Calculations on a hafnium interstitial (Hf(i)) in α-NaFeO2-type SrHfN2 [R-3m, #166] with DD-RSH-CAM (remark: further charges may be stable) yield a transition level ε(+/0) measured from the VBM of 1.27 eV and a transition level ε(+/0) measured down from the CBM of 0.00 eV.
With r2SCAN with HSE06 band edges, we obtain for calcium on the sodium site (CaNa) in Na2MgSi5O12 [P2/c, #13] (2f site at (0.5, 0.46, 0.25)) (remark: further charges may be stable) a transition level ε(+/−) measured from the VBM of 5.97 eV and a transition level ε(+/−) measured down from the CBM of 1.03 eV.
Calculations on the sulfur vacancy (VS) in HgBeS2 [Pna2_1, #33] (at (0.11, 0.16, 0.6), Wyckoff 4a) with HSE06 hybrid DFT (remark: further charges may be stable) yield a transition level ε(2+/0) measured from the VBM of 1.23 eV, a transition level ε(2+/0) measured down from the CBM of 1.34 eV, a transition level ε(0/2−) measured from the VBM of 2.55 eV and a transition level ε(0/2−) measured down from the CBM of 0.03 eV.
With HSE06 hybrid DFT, we obtain for a titanium interstitial (Ti(i)) in Ca2TiO4 [Pnma, #62] (remark: further charges may be stable) a transition level ε(+/0) measured from the VBM of 5.18 eV and a transition level ε(+/0) measured down from the CBM of 0.65 eV.
Calculations on lithium on the magnesium site (LiMg) in MgBeS2 [I-42d, #122] with r2SCAN with HSE06 band edges yield a transition level ε(0/−) measured from the VBM of 1.00 eV and a transition level ε(0/−) measured down from the CBM of 3.18 eV.
Calculations on niobium on the silicon site (NbSi) in CdSiAsP [Cc, #9] with DD-RSH-CAM yield a transition level ε(+/0) measured from the VBM of 0.48 eV, a transition level ε(+/0) measured down from the CBM of 1.35 eV, a transition level ε(0/−) measured from the VBM of 1.29 eV and a transition level ε(0/−) measured down from the CBM of 0.55 eV.
Calculations on N on Se's site in HgIn4As4Se [R3m] with r2SCAN+rVV10 with HSE06 band edges yield a transition level ε(0/−) measured from the VBM of 0.03 eV and a transition level ε(0/−) measured down from the CBM of 0.27 eV.
Calculations on the zinc-fluorine pair (Zn(In)–F(i)) in bixbyite indium oxide with r2SCAN meta-GGA (remark: Zn_In–F_i can rearrange into a lower defect) yield a transition level ε(−/2−) measured from the VBM of 1.02 eV.
Calculations on a nitrogen interstitial (N(i)) in Zr3O3N2 [Cm, #8] with HSE06 hybrid DFT (remark: further charges may be stable) yield a transition level ε(−/3−) measured from the VBM of 2.64 eV and a transition level ε(−/3−) measured down from the CBM of 1.24 eV.
With HSE06 hybrid DFT, we obtain for lithium on the calcium site (LiCa) in cotunnite-type calcium hydride [Pnma, #62] a transition level ε(+/−) measured from the VBM of 1.69 eV and a transition level ε(+/−) measured down from the CBM of 2.36 eV.
Calculations on nickel on the lithium site (NiLi) in lithium orthoantimonate (Li3SbO4) [P2/c, #13] (2e Wyckoff site, (x, y, z) = (0, 0.65, 0.25)) with r2SCAN with HSE06 band edges (remark: further charges may be stable) yield a transition level ε(3+/2+) measured from the VBM of 0.40 eV, a transition level ε(3+/2+) measured down from the CBM of 4.75 eV, a transition level ε(2+/+) measured from the VBM of 1.32 eV, a transition level ε(2+/+) measured down from the CBM of 3.83 eV, a transition level ε(+/0) measured from the VBM of 4.88 eV and a transition level ε(+/0) measured down from the CBM of 0.26 eV.
Calculations on the germanium vacancy (VGe) in calcium metagermanate perovskite [Pnma, #62] with r2SCAN with HSE06 band edges yield a transition level ε(3−/4−) measured from the VBM of 2.05 eV and a transition level ε(3−/4−) measured down from the CBM of 1.83 eV.
Calculations on a sulfur-on-boron antisite (SB) in sodium metathioborate (NaBS2) [R-3c, #167] with HSE06 hybrid DFT yield a transition level ε(+/−) measured from the VBM of 1.25 eV and a transition level ε(+/−) measured down from the CBM of 2.25 eV.
With HSE06 hybrid DFT, we obtain for the magnesium vacancy (VMg) in ordered Mg0.8Zn0.2O [C2/m, #12] (crystallographic site 4i, (x, y, z) = (0.2, 0, 0.8)) a transition level ε(2+/−) measured from the VBM of 0.51 eV, a transition level ε(2+/−) measured down from the CBM of 4.89 eV, a transition level ε(−/2−) measured from the VBM of 0.96 eV and a transition level ε(−/2−) measured down from the CBM of 4.44 eV.
Calculations on interstitial O in orthorhombic CaZrO3 [Pnma] with r2SCAN with HSE06 band edges yield a transition level ε(3+/2+) measured from the VBM of 0.58 eV, a transition level ε(3+/2+) measured down from the CBM of 5.06 eV, a transition level ε(2+/+) measured from the VBM of 0.66 eV, a transition level ε(2+/+) measured down from the CBM of 4.98 eV, a transition level ε(+/0) measured from the VBM of 0.87 eV and a transition level ε(+/0) measured down from the CBM of 4.77 eV.
Calculations on the arsenic vacancy (VAs) in Sb2AsS2 [C2/m, #12] with HSE06 hybrid DFT yield a transition level ε(+/0) measured from the VBM of 0.64 eV and a transition level ε(+/0) measured down from the CBM of 0.00 eV.
With HSE06 hybrid DFT, we obtain for the magnesium vacancy (VMg) in SrMgSi [Pnma, #62] a transition level ε(0/−) measured from the VBM of 0.00 eV, a transition level ε(0/−) measured down from the CBM of 0.35 eV, a transition level ε(−/2−) measured from the VBM of 0.03 eV and a transition level ε(−/2−) measured down from the CBM of 0.32 eV.
With HSE06 hybrid DFT, we obtain for nitrogen on the sulfur site (NS) in rock-salt strontium sulfide [Fm-3m, #225] a transition level ε(2+/+) measured from the VBM of 0.86 eV, a transition level ε(2+/+) measured down from the CBM of 2.59 eV, a transition level ε(+/0) measured from the VBM of 0.89 eV, a transition level ε(+/0) measured down from the CBM of 2.56 eV, a transition level ε(0/−) measured from the VBM of 1.89 eV and a transition level ε(0/−) measured down from the CBM of 1.55 eV.
Calculations on silicon on the boron site (SiB) in Sr3SbBO3 [P6_3/mmc, #194] with r2SCAN with HSE06 band edges yield a transition level ε(+/0) measured from the VBM of 0.93 eV, a transition level ε(+/0) measured down from the CBM of 2.00 eV, a transition level ε(0/−) measured from the VBM of 1.66 eV and a transition level ε(0/−) measured down from the CBM of 1.27 eV.
Calculations on Mo on La's site in hexagonal La2O3 [P-3m1] with HSE06 hybrid DFT yield a transition level ε(4+/3+) measured from the VBM of 0.54 eV, a transition level ε(4+/3+) measured down from the CBM of 4.74 eV, a transition level ε(3+/2+) measured from the VBM of 2.32 eV, a transition level ε(3+/2+) measured down from the CBM of 2.96 eV, a transition level ε(2+/+) measured from the VBM of 3.14 eV and a transition level ε(2+/+) measured down from the CBM of 2.13 eV.
With HSE06 hybrid DFT, we obtain for the oxygen-oxygen pair (ON–ON) in aluminum nitride (AlN) a transition level ε(2+/0) measured from the VBM of 4.26 eV, a transition level ε(2+/0) measured down from the CBM of 1.34 eV, a transition level ε(0/2−) measured from the VBM of 5.46 eV and a transition level ε(0/2−) measured down from the CBM of 0.14 eV.
With r2SCAN meta-GGA, we obtain for silicon on the hafnium site (SiHf) in ordered Hf0.5Zr0.5O2 [Pc, #7] (chemically ordered alloy) (remark: some electrons of Si_Hf(-2) may be the host's own) a transition level ε(−/2−) measured from the VBM of 4.28 eV.
With r2SCAN+rVV10 with HSE06 band edges, we obtain for Te vacancy in Cu2Ga2Te3S [C2] (site 2a at 0 0.73 0) (remark: further charges may be stable) a transition level ε(2+/0) measured from the VBM of 0.12 eV and a transition level ε(2+/0) measured down from the CBM of 1.36 eV.
With r2SCAN with HSE06 band edges, we obtain for a hydrogen interstitial defect (H(i)) in ZnTaO3F [P-1, #2] a transition level ε(+/−) measured from the VBM of 4.39 eV and a transition level ε(+/−) measured down from the CBM of 1.59 eV.
With DD-RSH-CAM, we obtain for interstitial Sc in SrSc2S4 [Pnma] (remark: further charges may be stable) a transition level ε(3+/2+) measured from the VBM of 1.79 eV, a transition level ε(3+/2+) measured down from the CBM of 0.97 eV, a transition level ε(2+/+) measured from the VBM of 2.53 eV and a transition level ε(2+/+) measured down from the CBM of 0.23 eV.
With DD-RSH-CAM, we obtain for silicon on the aluminum site (SiAl) in ordered Ga0.25Al0.75N [P-43m, #215] a transition level ε(+/0) measured from the VBM of 5.39 eV and a transition level ε(+/0) measured down from the CBM of 0.10 eV.
Calculations on chlorine on the oxygen site (ClO) in Sr2CaO3 [P-3m1, #164] (2d site at (1/3, 2/3, 0.85)) with r2SCAN with HSE06 band edges yield a transition level ε(+/0) measured from the VBM of 4.84 eV and a transition level ε(+/0) measured down from the CBM of 0.03 eV.
With DD-RSH-CAM, we obtain for the oxygen vacancy (VO) in rubidium molybdenyl iodate (RbMoO3(IO3)) [Pna2_1, #33] (at (0.06, 0.52, 0.97), Wyckoff 4a) (remark: further charges may be stable) a transition level ε(2+/+) measured from the VBM of 3.13 eV and a transition level ε(2+/+) measured down from the CBM of 1.99 eV.
Calculations on Sb on Sn's site in α-PbO2-type SnO2 [Pbcn] with r2SCAN with HSE06 band edges yield a transition level ε(+/0) measured from the VBM of 3.11 eV and a transition level ε(+/0) measured down from the CBM of 0.02 eV. Experiment gives SnO2 (rutile, P42/mnm) a defect level below the conduction band of 0.034 eV (for Sb, donor, donor density 9.2e15 cm-3).
With r2SCAN with HSE06 band edges, we obtain for a hydrogen interstitial defect (H(i)) in ordered BeTe0.5S0.5 [I-42d, #122] a transition level ε(+/−) measured from the VBM of 1.26 eV and a transition level ε(+/−) measured down from the CBM of 1.73 eV.
Calculations on carbon on the oxygen site (CO) in NiAs-type barium oxide with HSE06 hybrid DFT yield a transition level ε(+/0) measured from the VBM of 2.12 eV, a transition level ε(+/0) measured down from the CBM of 1.68 eV, a transition level ε(0/−) measured from the VBM of 2.80 eV, a transition level ε(0/−) measured down from the CBM of 1.01 eV, a transition level ε(−/2−) measured from the VBM of 3.51 eV and a transition level ε(−/2−) measured down from the CBM of 0.30 eV.
With r2SCAN with HSE06 band edges, we obtain for a beryllium interstitial (Be(i)) in wurtzite beryllium telluride a transition level ε(2+/+) measured from the VBM of 1.22 eV, a transition level ε(2+/+) measured down from the CBM of 1.69 eV, a transition level ε(+/0) measured from the VBM of 1.74 eV, a transition level ε(+/0) measured down from the CBM of 1.18 eV, a transition level ε(0/−) measured from the VBM of 2.08 eV and a transition level ε(0/−) measured down from the CBM of 0.84 eV.